First-principles data

Q: What does PBEsol ΔSCF on r2SCAN geometries give for substitutional gold on the gallium site in ZB GaAs (charge -2, atom: As with 3 Ga at 2.41 Å and 1 Au at 2.48 Å, 2.5 Å from the defect) (remark: such values missed their lab check; one k-point can split like atoms by about 0.3 eV)?
A: The As 3d core-electron binding energy shift (ΔCEBE) relative to the pristine lattice is -0.79 eV.